First-principles data

With r2SCAN with semicore states, we obtain for an O atom (bonded to 2 In and 1 Ga at 1.84 to 2.41 Å) in InGaZnO₄ in a low-density amorphous state at 4.75 g/cm³ (defect-free, quenched sample 2) (remark: such values missed their lab check; a learned potential made the glass) a ¹⁷O C_Q of -4.70 MHz.